Computed values

When the gas-phase reaction Ga(OtBu) → Ga(OH) + Me2C=CH2 is calculated with ωB97M(2)//PBE0-D3(BJ) (remark: not checked against measurements), the ΔH(298 K) of reaction is 61.9 kJ/mol. We ran ωB97M-V//ωB97X-D3(BJ) on the gas-phase addition Ta((CH3)3CN)(N(CH3)2)3 + H2 → TaH((CH3)3CNH)(N(CH3)2)3 (remark: not checked against measurements) and found that its molar reaction enthalpy ΔrH at T = 298 K is 10.4 kJ/mol, its reaction Gibbs free energy (T = 100 °C, p = 1 bar) is 54.9 kJ/mol, its reaction Gibbs free energy (T = 200 °C, p = 1 bar) is 67.0 kJ/mol, its reaction Gibbs free energy (T = 300 °C, p = 1 bar) is 79.2 kJ/mol and its reaction Gibbs free energy (T = 400 °C, p = 1 bar) is 91.5 kJ/mol. We ran ωB97M(2)//PBE0-D3(BJ) on the gas-phase reaction Al(CH2CHCH2)Cl2 → Al(CH2CHCH)Cl + HCl (remark: not checked against measurements) and found that its enthalpy change for the reaction at 298 K is 236.6 kJ/mol. We ran PW6B95-D3(BJ)//ωB97X-D3(BJ) on the gas-phase reaction SiCl(CH3)3 + Si(O)(OSiH3)3 → SiCl(CH2)(CH3)2 + Si(OH)(OSiH3)3 (second reactant: a molecular model of a non-bridging oxygen, which is an Si-O radical; surface modeled: silica) (remark: not checked against measurements) and found that its molar reaction enthalpy ΔrH at T = 298 K is -76.8 kJ/mol. We ran PW6B95-D3(BJ)//ωB97X-D3(BJ) on the gas-phase ligand-exchange reaction BCl3 + AlI3 → BCl2I + AlClI2 (remark: not checked against measurements) and found that its molar reaction enthalpy ΔrH at T = 298 K is 19.7 kJ/mol. When the gas-phase reaction AlH2(CH3CH(CH3)O) → AlH3 + CH3C(CH3)O is calculated with r2SCAN+rVV10//PBE0-D3(BJ) (remark: the same calculation in ωB97M-V missed its lab check), the enthalpy change for the reaction at 298 K is 191.6 kJ/mol. When the gas-phase reaction [CH3][N]1[SiH]2[N]([CH3])[C]12[CH3] → [CH3][N]1[SiH]2[N][C]12[CH3] + CH3 is calculated with rev-vdW-DF2//PBE0-D3(BJ), the enthalpy change for the reaction at 298 K is 279.3 kJ/mol. We ran ωB97M(2)//PBE0-D3(BJ) on the gas-phase reaction GeMe4 + H2O → GeMe3(OH) + CH4 (remark: not checked against measurements) and found that its ΔH(298 K) of reaction is -54.6 kJ/mol. We ran r2SCAN-D4//ωB97X-D3(BJ) on the oxidative addition of CH3CH2I to Ir(acac)(CO)2 to form Ir(C2H5)(acac)I(CO)2 in the gas phase (acac: acetylacetonate) (remark: the same calculation in ωB97M-V missed its lab check on transition metals' reaction enthalpies; the path may end in a higher isomer of the product) and found that its molar reaction enthalpy ΔrH at T = 298 K is -76.3 kJ/mol. When the gas-phase addition WOF4 + SiH4 → W(SiH3)(OH)F4 is calculated with r2SCAN-D4//ωB97X-D3(BJ) (remark: not checked against measurements), the molar reaction enthalpy ΔrH at T = 298 K is 110.5 kJ/mol. We ran ωB97M-V//PBE0-D3(BJ) on the gas-phase reaction IrCp(C2H4)2 + H2 → IrH(C2H4)2 + CpH (remark: not checked against measurements) and found that its ΔH(298 K) of reaction is 194.0 kJ/mol, its Gibbs free energy change of the reaction at 298 K and 1 bar is 172 kJ/mol, its Gibbs free energy change of the reaction at 500 K and 1 bar is 156 kJ/mol and its Gibbs free energy change of the reaction at 700 K and 1 bar is 142 kJ/mol. When the gas-phase reaction Ga(OMe)3 + H2S → Ga(OMe)2(SH) + MeOH is calculated with ωB97M(2)//PBE0-D3(BJ) (remark: not checked against measurements), the ΔH(298 K) of reaction is -35.7 kJ/mol. When the gas-phase reaction TaCl4(NEtMe) → TaHCl4 + MeN=CHMe is calculated with r2SCAN-D4//PBE0-D3(BJ) (remark: not checked against measurements), the ΔH(298 K) of reaction is 192.1 kJ/mol. We ran CCSD(T)//PBE0-D3(BJ) on the gas-phase reaction PtF2 → PtF + F (remark: not checked against measurements; spin-orbit coupling is treated only roughly) and found that its enthalpy change for the reaction at 298 K is 432.8 kJ/mol. We ran PBE0-D3(BJ)//ωB97X-D3(BJ) on the gas-phase oxidative addition Ir(EtCp) + CH4 → IrH(EtCp)(CH3) (remark: the same calculation in ωB97M-V missed its lab check on transition metals' reaction enthalpies; strong spin-orbit coupling is left out) and found that its molar reaction enthalpy ΔrH at T = 298 K is -216.4 kJ/mol. We ran CCSD(T)//PBE0-D3(BJ) on the gas-phase reaction CH3C(CH3)C(CH3)CH3 → CH3C(CH3)CCH3 + CH3 (remark: not checked against measurements) and found that its enthalpy change for the reaction at 298 K is 400.4 kJ/mol. We ran PBE0-D3(BJ) on the gas-phase reaction SiCl3OCH(CH3)2 → CH3CHCH2 + SiCl3OH (remark: not checked against measurements) and found that its enthalpy change for the reaction at 298 K is 76.6 kJ/mol and its entropy of reaction at 298 K and 1 bar is 184 J/(mol K). When the gas-phase reaction SiCl3(CH2CH2CH3) + SiH(OSiH3)3 → SiHCl2(CH2CH2CH3) + SiCl(OSiH3)3 (second reactant: a molecular model of a hydride; surface modeled: silica) is calculated with ωB97M-V//ωB97X-D3(BJ) (remark: not checked against measurements), the molar reaction enthalpy ΔrH at T = 298 K is -5.7 kJ/mol, the reaction Gibbs free energy (T = 100 °C, p = 1 bar) is -13.8 kJ/mol, the reaction Gibbs free energy (T = 200 °C, p = 1 bar) is -15.4 kJ/mol, the reaction Gibbs free energy (T = 300 °C, p = 1 bar) is -16.9 kJ/mol and the reaction Gibbs free energy (T = 400 °C, p = 1 bar) is -18.2 kJ/mol. When the gas-phase ligand exchange InCl3 + Al(CH3)3 → In(CH3)Cl2 + Al(CH3)2Cl is calculated with r2SCAN-D4//ωB97X-D3(BJ) (remark: not checked against measurements), the molar reaction enthalpy ΔrH at T = 298 K is -73.5 kJ/mol. We ran r2SCAN+rVV10//PBE0-D3(BJ) on the gas-phase reaction Al(CH3CH(CH2)CH3)2(iPr-amd) → AlH(CH3CH(CH2)CH3)(iPr-amd) + CH3C(CH2)CH3 (iPr-amd: N,N'-diisopropylacetamidinate) (remark: the same calculation in ωB97M-V missed its lab check) and found that its enthalpy change for the reaction at 298 K is 107.7 kJ/mol. We ran CCSD(T)//PBE0-D3(BJ) on the gas-phase reaction AlH2(dmap) → AlH2 + dmap (dmap: 1-dimethylamino-2-propoxide) (remark: not checked against measurements) and found that its enthalpy change for the reaction at 298 K is 592.7 kJ/mol. We ran rev-vdW-DF2//PBE0-D3(BJ) on the gas-phase reaction Al(dmap)I2 → Al(CH3N(CH2)CH2CH(CH3)O)I + HI (dmap: 1-dimethylamino-2-propoxide) (remark: not checked against measurements) and found that its enthalpy change for the reaction at 298 K is 256.1 kJ/mol. We ran PBE0-D3(BJ) on the gas-phase reaction Te(vinyl)2 → TeH(vinyl) + C2H2 (remark: not checked against measurements) and found that its ΔH(298 K) of reaction is 169.5 kJ/mol and its entropy of reaction at 298 K and 1 bar is 150 J/(mol K). We ran optB88-vdW//PBE0-D3(BJ) on the gas-phase reaction MoOCl → MoO + Cl and found that its enthalpy change for the reaction at 298 K is 465.9 kJ/mol. When the gas-phase reaction Al(CH3CH(CH2)CH3)2(hfac) → AlH(CH3CH(CH2)CH3)(hfac) + CH3C(CH2)CH3 (hfac: hexafluoroacetylacetonate) is calculated with RPBE//PBE0-D3(BJ) (remark: not checked against measurements), the enthalpy change for the reaction at 298 K is 57.2 kJ/mol. When the gas-phase ligand-exchange reaction IrH(CO)4 + AlCl3 → IrCl(CO)4 + AlHCl2 is calculated with ωB97M-V//ωB97X-D3(BJ) (remark: not checked against measurements), the molar reaction enthalpy ΔrH at T = 298 K is 148.9 kJ/mol, the reaction Gibbs free energy (T = 100 °C, p = 1 bar) is 145.8 kJ/mol, the reaction Gibbs free energy (T = 200 °C, p = 1 bar) is 145.0 kJ/mol, the reaction Gibbs free energy (T = 300 °C, p = 1 bar) is 144.3 kJ/mol and the reaction Gibbs free energy (T = 400 °C, p = 1 bar) is 143.5 kJ/mol. When the gas-phase ligand exchange Ir(acac)(CO)2 + Al(C2H5)3 → Ir(C2H5)(CO)2 + Al(C2H5)2(acac) (acac: acetylacetonate) is calculated with ωB97M-V//ωB97X-D3(BJ) (remark: not checked against measurements), the molar reaction enthalpy ΔrH at T = 298 K is -102.4 kJ/mol, the reaction Gibbs free energy (T = 100 °C, p = 1 bar) is -99.8 kJ/mol, the reaction Gibbs free energy (T = 200 °C, p = 1 bar) is -99.5 kJ/mol, the reaction Gibbs free energy (T = 300 °C, p = 1 bar) is -99.4 kJ/mol and the reaction Gibbs free energy (T = 400 °C, p = 1 bar) is -99.3 kJ/mol. When the gas-phase reaction Co(iPr-amd)2 → Co(iPr-amd)(CH3) + CH3CH(CH3)NC(CH3)NCHCH3 (iPr-amd: N,N'-diisopropylacetamidinate) is calculated with ωB97M(2)//PBE0-D3(BJ) (remark: not checked against measurements), the enthalpy change for the reaction at 298 K is 249.5 kJ/mol. We ran r2SCAN-D4//PBE0-D3(BJ) on the gas-phase reaction BiH2(OMe) → BiH3 + HCHO (remark: not checked against measurements) and found that its ΔH(298 K) of reaction is 89.2 kJ/mol. When the gas-phase reaction Si(vinyl)(OMe)3 → SiH(OMe)3 + C2H2 is calculated with CCSD(T)//PBE0-D3(BJ) (remark: not checked against measurements), the ΔH(298 K) of reaction is 181.2 kJ/mol. When the gas-phase abstraction Ru(CH2CHCHCH2)(PhEt) + Cl → Ru(cyclo[C(CHCH3)CHCHCHCHCH])(CH2CHCHCH2) + HCl (PhEt: ethylbenzene) is calculated with ωB97M-V//ωB97X-D3(BJ) (remark: this method missed its lab check on transition metals' reaction enthalpies), the molar reaction enthalpy ΔrH at T = 298 K is -53.8 kJ/mol, the reaction Gibbs free energy (T = 100 °C, p = 1 bar) is -64.4 kJ/mol, the reaction Gibbs free energy (T = 200 °C, p = 1 bar) is -67.6 kJ/mol, the reaction Gibbs free energy (T = 300 °C, p = 1 bar) is -71.0 kJ/mol and the reaction Gibbs free energy (T = 400 °C, p = 1 bar) is -74.4 kJ/mol. When the gas-phase ligand-exchange reaction Ni(CH2CHCH2)2 + AlCl3 → Ni(CH2CHCH2)Cl + Al(CH2CHCH2)Cl2 is calculated with PBE0-D3(BJ)//ωB97X-D3(BJ) (remark: not checked against measurements), the molar reaction enthalpy ΔrH at T = 298 K is 110.0 kJ/mol.